Calculated properties

ZrFeRhGa (#216), (110)-oriented surface, thickness t = 8.6 Å by rMS-RPBEl (remark: doubtful) → E_vac − EF 4.06 eV
Pt2NiGe4 (#166), (11-20)-oriented surface, thickness t = 5.9 Å by r2SCAN → ⟨dNN⟩ 2.407 angstrom, film thickness measured between the outermost atomic centers 4.383 angstrom, shortest nearest-neighbor distance 2.325 angstrom
chalcopyrite silver aluminum ditelluride, Ru_Ag center, 1 in every 8 substituted by r2SCAN → total spin magnetic moment of the cell 3 μ_B, maximum site-projected spin moment 2.147 μ_B
Sr2AuCu (#11), (010)-oriented surface, thickness t = 8.9 Å by vdW-DF → E_vac − EF 2.09 eV
V5Ga3 (#69), Va_V^{0} center (11-fold site), 32 atoms/cell by r2SCAN → average outward displacement of the defect's nearest neighbors -0.037 angstrom, maximum atomic displacement in the host lattice 0.512 angstrom
Nb3Ru5Co2Ag2 (#6), Ag_Ru^{0} center (next to 2 Co, 4 Nb and 6 Ru), 24 atoms/cell by PBEsol → average outward displacement of the defect's nearest neighbors 0.039 angstrom, maximum atomic displacement in the host lattice 0.122 angstrom
FePt2Zn (#123), Cr_Fe center, 1 in every 8 substituted by r2SCAN → ΔE_sub 0.30 eV
GaAlSe3 (#161), (11-20)-oriented surface, thickness t = 9.7 Å by HSE06 (remark: doubtful: the cells may differ in a second way, such as a distortion that only some of them made, so their differences needn't come from the stated change) → E_vac − E_VBM 6.41 eV
Ba2CaAu (#160), Rb_Ba center (12-fold site), doped with 12.5% rubidium by r²SCAN+SOC → D(E) averaged from about 0.4 eV below to about 0.4 eV above EF 1.019 states/eV per atom
α-MoB2 (P6/mmm), Br substituting for B, 1 in 16 by r2SCAN → average distance from the dopant site to its 3 nearest neighbors 2.492 angstrom, per-atom volume change ΔV/V0 12.02 %
lithium superoxide (#61), (001)-oriented surface, thickness t = 11.0 Å by PBEsol → surface energy σ 0.34 J m-2
Ta4NbV3C8 (#25) by r²SCAN+SOC → D(E) averaged from about 0.4 eV below to about 0.4 eV above EF 0.422 states/eV per atom
CsLi2H6N3 (#63), Ge_N center (5-fold site), 1 in every 12 substituted by PBEsol+SOC (remark: doubtful) → computed widest DOS gap near the Fermi level EF 0.875 eV
SrPtIn (#189), (10-10)-oriented surface, thickness t = 19.7 Å by LDA → E_vac − EF 2.12 eV
ordered Ba0.5Ca0.5Au (#225) by r2SCAN → D(E) averaged from about 0.4 eV below to about 0.4 eV above EF 0.627 states/eV per atom
BaCa2MgSi2O8 (#147), S_O center (4-fold site), doped with 4.17% sulfur by HSE03 → computed widest DOS gap near the Fermi level EF 5.854 eV, computed gap between the highest occupied and lowest unoccupied levels 5.854 eV
SrLaAuIn (#216), Ba_La center, 1 in every 8 substituted by r²SCAN+SOC → D(E) averaged from about 0.4 eV below to about 0.4 eV above EF 0.642 states/eV per atom
ZrPd5Ag2 (I4/mmm) by EAM (force field) → lowest zone-center optical phonon frequency (negative if imaginary) 81.86 cm⁻¹
LaCuRhGe2 (#119) by HSE06 → D(E) averaged from about 0.2 eV below to about 0.2 eV above EF 0.513 states/eV per atom
ordered TiPtSe3.5Te0.5 (#6), Pt_Ti^{0} center (site 2 of 2), 24 atoms/cell by HSE06 → D(E) averaged from about 0.4 eV below to about 0.4 eV above EF 0.141 states/eV per atom
TaSi7C8 (#160), N_C center (site 7 of 8), doped with 12.5% nitrogen by HSE03 → D(E) averaged from about 0.4 eV below to about 0.4 eV above EF 0.093 states/eV per atom
ZnSi2O5 (#63), (001)-oriented surface, thickness t = 14.6 Å by r2SCAN → E_vac − E_VBM 7.63 eV
Pd8AgZn2 (#12), (100)-oriented surface, thickness t = 13.1 Å by PBEsol → surface energy σ 1.81 J m-2
ordered Ga1.5Al0.5NAs (#8), As_Ga^{0} center (site 2 of 3), 32 atoms/cell by HSE06 → D(E) averaged from about 0.4 eV below to about 0.4 eV above EF 0.052 states/eV per atom
KH4MnO2Cl3 (#2) by PBEsol → maximum site-projected spin moment 4.272 μ_B
Y2CS (#166), Cu_i^{0} center, pure-element reservoirs, 28-atom supercell by LDA (remark: doubtful: it includes the strain energy of another functional's geometry) → E_f 1.49 eV
CdHg6SeTeS5 (#8) by r²SCAN+D3(BJ)-ATM+SOC (remark: doubtful: it includes the strain energy of another functional's geometry) → mixing energy relative to CdHg6SeTe6 and CdHg6SeS6 in the Imm2 structure 6.720 meV/atom
TiAl3-type VPt3, Ir_V center, doped with 12.5% iridium by r2SCAN → cell parameter a 3.865 angstrom, c-axis lattice parameter 7.901 angstrom, average distance from the dopant site to its 12 nearest neighbors 2.776 angstrom, per-atom volume change ΔV/V0 0.160 %
CsTlCu2Cl4 (#23), (010)-oriented surface, thickness t = 4.0 Å by LDA (remark: doubtful: it includes the strain energy of another functional's geometry) → surface energy σ 0.20 J m-2
Hf6O (#148), v_Hf^{0} center, 28 atoms/cell by HSE06 → D(E) averaged from about 0.4 eV below to about 0.4 eV above EF 0.448 states/eV per atom
Pd3AuBi2Sb6 (R-3), neutral Bi-on-Au antisite, 48-atom cell by optB88-vdW → D(E) averaged from about 0.4 eV below to about 0.4 eV above EF 0.417 states/eV per atom
CsYMnBr6 (P312) by HISS → total magnetic moment per atom 0.56 μB/atom